DFT results

[r²SCAN] Pt2SnSi (space group Pmmn, no. 59): density of states at the Fermi energy including spin-orbit interaction = 0.32 per eV per atom
[r²SCAN] LaIrB (space group Cmce): density of states at the Fermi energy including spin-orbit interaction = 0.46 per eV per atom, SOC-corrected cohesive energy = 6.23 eV per atom